Calculated properties

Crystal	Space group	Theory	Result
SrBi2	Cmcm, No. 63	r2SCAN+rVV10	heat of formation -0.72 eV atom⁻¹
BaLaCr2O8	C2	r2SCAN+U	heat of formation -2.53 eV atom⁻¹
Sc2FeSnSi	C2/m, No. 12	HSE	theoretical Eg 0.00 eV
Tm3InN	Pm-3m, No. 221	r²SCAN	electric field gradient (EFG) Vzz at indium nuclei 0.00 ×10²¹ V/m²; electric field gradient (EFG) Vzz at nitrogen nuclei 0.00 ×10²¹ V/m²